crystal  space group  system  functional  result
PtNi3Al4  P4/mmm  +1.6% biaxial strain in the (001) plane  LDA  electronic DOS g(EF) 0.398 states/eV per atom
PbSi2  C2/m, #12  cell parameters taken from SnSi2  PBE  electronic DOS g(EF) 0.054 states/eV per atom
Ba2TiMnO6  P4/mmm, #123  cell parameters taken from Ba2ZrMnO6  PBE  electronic DOS g(EF) 0.189 states/eV per atom; largest on-site spin moment 2.571 Bohr magnetons
Sn2CGe  R3m, #160  -  PBE  electronic DOS g(EF) 0.178 states/eV per atom; mean Fermi velocity ⟨vF⟩ 6.103 10⁵ m/s
bcc elemental silver  -  -  PBEsol  electronic DOS g(EF) 0.285 states/eV per atom; mean Fermi velocity ⟨vF⟩ 13.78 10⁵ m/s; C11 110.0 GPa; C12 120.6 GPa; C44 68.25 GPa
Mn2AsBr  P3m1, #156  -  optB88-vdW  electronic DOS g(EF) 0.349 states/eV per atom; mean Fermi velocity ⟨vF⟩ 1.276 10⁵ m/s; largest on-site spin moment 3.666 Bohr magnetons
Ca2TaTiO6  Fm-3m, #225  -  PBE  electronic DOS g(EF) 0.207 states/eV per atom
rock-salt tantalum monocarbide  Fm-3m, #225  ε = +1.5% along [111], all other strain components zero  PBE  electronic DOS g(EF) 0.326 states/eV per atom; mean Fermi velocity ⟨vF⟩ 9.467 10⁵ m/s; uniaxial stress (tension positive) 7.973 GPa
NiMn3Te4  C2/m, #12  -  optB88-vdW  electronic DOS g(EF) 0.441 states/eV per atom; spin polarisation near the Fermi level 50.86 %; largest on-site spin moment 3.856 Bohr magnetons
Mn3Co3AsP2  P-62m, #189  sheared by +4.5% between the [1-100] and [11-20] axes  r²SCAN  electronic DOS g(EF) 0.386 states/eV per atom; spin polarisation near the Fermi level -39.37 %; largest on-site spin moment 3.359 Bohr magnetons
TiSiSe2  Pmm2, #25  cell parameters taken from TiSiS2  LDA  electronic DOS g(EF) 0.482 states/eV per atom; mean Fermi velocity ⟨vF⟩ 3.168 10⁵ m/s
infinite-layer CaCoO2  P4/mmm, #123  uniaxially strained by +0.8% along [100]  PBE  electronic DOS g(EF) 0.769 states/eV per atom; mean Fermi velocity ⟨vF⟩ 2.776 10⁵ m/s; spin polarisation near the Fermi level -76.91 %; largest on-site spin moment 1.805 Bohr magnetons; E_strained − E_unstrained 0.377 meV per atom; uniaxial stress (tension positive) 1.339 GPa
ZrVC2  P4/mmm, #123  (001) plane strained biaxially by +3%, remaining dimensions unchanged  PBE  electronic DOS g(EF) 0.543 states/eV per atom; mean Fermi velocity ⟨vF⟩ 3.678 10⁵ m/s; E_strained − E_unstrained 33.46 meV per atom; average in-plane normal stress (+ tensile, − compressive) 15.05 GPa
PbSiGe2  P3m1, #156  -  PBEsol  electronic DOS g(EF) 0.231 states/eV per atom; mean Fermi velocity ⟨vF⟩ 4.350 10⁵ m/s
CaZrSi2  Amm2  -  PBE  electronic DOS g(EF) 0.470 states/eV per atom; mean Fermi velocity ⟨vF⟩ 4.107 10⁵ m/s
Ti2Se2STe  P3m1  -  LDA  electronic DOS g(EF) 0.508 states/eV per atom
Sc2TiAlO6  P4/mmm, #123  -  PBEsol  electronic DOS g(EF) 0.345 states/eV per atom
TiNi (nickel titanium)  P4/nmm, #129  ε_biax = +2% in the (001) plane  optB86b-vdW  electronic DOS g(EF) 1.296 states/eV per atom; mean Fermi velocity ⟨vF⟩ 2.027 10⁵ m/s; E_strained − E_unstrained 7.116 meV per atom; average in-plane normal stress (+ tensile, − compressive) 4.163 GPa
NiCu  Pm-3m, #221  -  LDA  electronic DOS g(EF) 1.371 states/eV per atom; mean Fermi velocity ⟨vF⟩ 1.966 10⁵ m/s; spin polarisation near the Fermi level -64.47 %; largest on-site spin moment 0.177 Bohr magnetons; relative energy E_rel vs. the CuPt-type polymorph 79.60 meV per atom
WReO6  -  two-dimensional crystal, cell parameters taken from WMoO6  PBE  electronic DOS g(EF) 0.217 states/eV per atom
Mo  P63/mmc  -  optB88-vdW  electronic DOS g(EF) 1.299 states/eV per atom; mean Fermi velocity ⟨vF⟩ 5.322 10⁵ m/s; E − E_bcc 423.7 meV per atom
NbSiC2  P6_3mc, #186  -  r²SCAN  electronic DOS g(EF) 0.393 states/eV per atom; Hill-averaged shear modulus GH 102.1 GPa; Young's modulus (Voigt–Reuss–Hill average) 261.9 GPa; C11 383.4 GPa; C12 116.1 GPa; C13 118.3 GPa
NiZnSn2  P-3m1, #164  ε_biax = -2% in the (0001) plane  r²SCAN  electronic DOS g(EF) 0.380 states/eV per atom; mean Fermi velocity ⟨vF⟩ 9.127 10⁵ m/s; average in-plane normal stress (+ tensile, − compressive) -3.758 GPa
CdAuSb  P4/nmm  -  vdW-DF-cx  electronic DOS g(EF) 0.282 states/eV per atom